Simulation summary

Task: estimate the DD-r²SCAN + one-dimensional multiphonon theory with HSE06 coupling result for a magnesium dopant on an aluminum site in theta-Al2O3 (C2/m) (6-fold O-coordinated Al site, mean distance 1.93 Å, total magnetic moment 1 μB for q = 0 and 0 μB for q = -1) (remark: from an extrapolated curve; near or past the s-wave limit, so it only shows fast capture; such values missed their lab check badly, and real capture can be far faster).
Answer: direct multiphonon capture cross-section at 300 K (hole capture at charge -1) 9.3e-12 cm²

Task: estimate the HSE06 + one-dimensional multiphonon theory result for a defect pair of a nitrogen dopant on an arsenic site and a vacancy on the arsenic sublattice in ZB GaAs (μ_tot(q = +1) = 0 μB, μ_tot(q = 0) = 1 μB) (remark: one charge is never the lowest (negative U); such values missed their lab check badly, and real capture can be far faster).
Answer: direct multiphonon capture cross-section at 300 K (hole capture at charge 0) 8.2e-16 cm², direct multiphonon capture cross-section at 150 K (hole capture at charge 0) 1.3e-16 cm², direct multiphonon capture cross-section at 450 K (hole capture at charge 0) 1.7e-15 cm², direct multiphonon capture coefficient at 300 K (hole capture at charge 0) 1.3e-08 cm³/s and activation energy of the capture cross-section near 300 K (hole capture at charge 0) 0.06 eV

Task: estimate the r²SCAN + one-dimensional multiphonon theory with HSE06 coupling result for an iron dopant on a zirconium site in monoclinic ZrO2 (P21/c) (μ_tot(q = +1) = 5 μB, μ_tot(q = 0) = 4 μB) (remark: the spin is unsure; the host also self-traps holes; from an extrapolated curve; such values missed their lab check badly, and real capture can be far faster).
Answer: direct multiphonon capture cross-section at 300 K (hole capture at charge 0) 2.8e-17 cm²

Task: estimate the r²SCAN + one-dimensional multiphonon theory with HSE06 coupling result for Co on Zn's site in wurtzite ZnO (P63mc) (net spin 4 μB at charge +1 and 3 μB at charge 0) (remark: from an extrapolated curve; other routes probably dominate; such values missed their lab check badly, and real capture can be far faster).
Answer: direct multiphonon capture cross-section at 300 K (hole capture at charge 0) 1.4e-17 cm²

Task: estimate the HSE06 + one-dimensional multiphonon theory result for a nitrogen dopant on an oxygen site in anatase (TiO2) (total magnetization (μB): 1 for q = +2, 0 for q = +1, metastable minimum for q = +2) (remark: one charge is never the lowest (negative U); the host also self-traps holes; from an extrapolated curve; such values missed their lab check badly, and real capture can be far faster).
Answer: direct multiphonon capture cross-section at 300 K (hole capture at charge +1) 9.3e-19 cm², direct multiphonon capture cross-section at 150 K (hole capture at charge +1) 1.7e-19 cm², direct multiphonon capture cross-section at 450 K (hole capture at charge +1) 3.5e-18 cm², direct multiphonon capture coefficient at 300 K (hole capture at charge +1) 9e-12 cm³/s and activation energy of the capture cross-section near 300 K (hole capture at charge +1) 0.08 eV

Task: estimate the r²SCAN + one-dimensional multiphonon theory with HSE06 coupling result for a defect pair of a carbon dopant on a silicon site and a fluorine dopant on an oxygen site in α-quartz SiO2 (total magnetization (μB): 0 for q = +1, 1 for q = 0, metastable minimum for q = 0) (remark: the carrier changes its orbital on the way; from an extrapolated curve; other routes probably dominate; near or past the s-wave limit, so it only shows fast capture; such values missed their lab check badly, and real capture can be far faster).
Answer: direct multiphonon capture cross-section at 300 K (electron capture at charge +1) 1.1e-13 cm²

Task: estimate the r²SCAN + one-dimensional multiphonon theory with HSE06 coupling result for an osmium dopant on a tin site in cassiterite (SnO2) (total magnetization (μB): 2 for q = +2, 3 for q = +1, metastable minimum for q = +2) (remark: a lower electronic state was found; other routes probably dominate; such values missed their lab check badly, and real capture can be far faster).
Answer: direct multiphonon capture cross-section at 300 K (hole capture at charge +1) 2.3e-21 cm²

Q: What does HSE06 + one-dimensional multiphonon theory give for a defect pair of a substitutional nitrogen dopant and interstitial carbon in diamond cubic Si (μ_tot(q = +1) = 0 μB, μ_tot(q = 0) = 1 μB) (remark: the carrier changes its orbital on the way; such values missed their lab check badly, and real capture can be far faster)?
A: The direct multiphonon capture cross-section at 300 K (hole capture at charge 0) is 2.3e-15 cm², the direct multiphonon capture cross-section at 150 K (hole capture at charge 0) is 1.7e-15 cm², the direct multiphonon capture cross-section at 450 K (hole capture at charge 0) is 2.7e-15 cm², the direct multiphonon capture coefficient at 300 K (hole capture at charge 0) is 3.5e-08 cm³/s and the activation energy of the capture cross-section near 300 K (hole capture at charge 0) is 0.01 eV.

Task: estimate the DD-r²SCAN + one-dimensional multiphonon theory with HSE06 coupling result for an iron dopant on a hafnium site in ordered Hf0.5Zr0.5O2 (Pc) (total magnetization (μB): 4 for q = +2, 5 for q = +1, metastable minimum for q = +2) (remark: the same atoms are lower as another defect; may be a broken-symmetry spin state; the spin is unsure; the host also self-traps holes; from an extrapolated curve; such values missed their lab check badly, and real capture can be far faster).
Answer: direct multiphonon capture cross-section at 300 K (hole capture at charge +1) 2.7e-16 cm²

Q: What does DD-r²SCAN + one-dimensional multiphonon theory with HSE06 coupling give for a defect pair of silicon on the nitrogen site and interstitial hydrogen in beta-Si3N4 (P63/m) (N sublattice position coordinated by 3 Si atoms, mean separation 1.73 Å, total spin magnetization 0 μB (charge state +2), 1 μB (charge state +1), metastable state of the +1 defect) (remark: one charge is never the lowest (negative U); the pair isn't bound at some charges; other routes probably dominate; depends on where the coupling is taken; such values missed their lab check badly, and real capture can be far faster)?
A: The direct multiphonon capture cross-section at 300 K (electron capture at charge +2) is 2.4e-24 cm².

Task: estimate the HISS + one-dimensional multiphonon theory with HSE06 coupling result for a nitrogen dopant on an oxygen site in C-type Sc2O3 (μ_tot(q = 0) = 1 μB, μ_tot(q = -1) = 0 μB) (remark: other routes probably dominate; such values missed their lab check badly, and real capture can be far faster).
Answer: direct multiphonon capture cross-section at 300 K (hole capture at charge -1) 3.2e-19 cm²

Q: What does HISS + one-dimensional multiphonon theory with HSE06 coupling give for Mg on Si's site next to interstitial C in 4H-SiC (P63mc) (on the quasi-cubic site of Si, net spin 1 μB at charge +1 and 0 μB at charge 0, in a metastable form at charge +1) (remark: from an extrapolated curve; near or past the s-wave limit, so it only shows fast capture; such values missed their lab check badly, and real capture can be far faster)?
A: The direct multiphonon capture cross-section at 300 K (hole capture at charge 0) is 4.5e-14 cm².

Q: What does HSE06 + one-dimensional multiphonon theory give for a silver dopant on an indium site in zinc-blende InP (F-43m) (μ_tot(q = -1) = 1 μB, μ_tot(q = -2) = 0 μB) (remark: from an extrapolated curve; other routes probably dominate; such values missed their lab check badly, and real capture can be far faster)?
A: The direct multiphonon capture cross-section at 300 K (hole capture at charge -2) is 1.2e-19 cm², the direct multiphonon capture cross-section at 150 K (hole capture at charge -2) is 2.2e-21 cm², the direct multiphonon capture cross-section at 450 K (hole capture at charge -2) is 2.5e-18 cm², the direct multiphonon capture coefficient at 300 K (hole capture at charge -2) is 1.8e-12 cm³/s and the activation energy of the capture cross-section near 300 K (hole capture at charge -2) is 0.18 eV.

Q: What does DD-r²SCAN + one-dimensional multiphonon theory with HSE06 coupling give for a silver dopant on a titanium site in antiferrodistortive TiSrO3 (μ_tot(q = +1) = 0 μB, μ_tot(q = 0) = 1 μB) (remark: the same atoms are lower as another defect; one charge is never the lowest (negative U); the carrier changes its orbital on the way; depends on the cell's size; may include a distortion of the host itself; from an extrapolated curve; other routes probably dominate; such values missed their lab check badly, and real capture can be far faster)?
A: The direct multiphonon capture cross-section at 300 K (electron capture at charge +1) is 6.7e-21 cm².

Task: estimate the r²SCAN + one-dimensional multiphonon theory with HSE06 coupling result for a defect pair of an aluminum dopant on a gallium site and interstitial hydrogen in α-GaN (μ_tot(q = 0) = 1 μB, μ_tot(q = -1) = 0 μB) (remark: one charge is never the lowest (negative U); the pair isn't bound at some charges; such values missed their lab check badly, and real capture can be far faster).
Answer: direct multiphonon capture cross-section at 300 K (electron capture at charge 0) 5.6e-14 cm²

Q: What does HISS + one-dimensional multiphonon theory with HSE06 coupling give for a defect pair of a lithium dopant on a gallium site and interstitial hydrogen in beta-Ga2O3 (4-fold O-coordinated Ga site, mean distance 1.84 Å, total magnetic moment 2 μB for q = +1 and 1 μB for q = 0) (remark: from an extrapolated curve; other routes probably dominate; such values missed their lab check badly, and real capture can be far faster)?
A: The direct multiphonon capture cross-section at 300 K (electron capture at charge +1) is 1.4e-24 cm².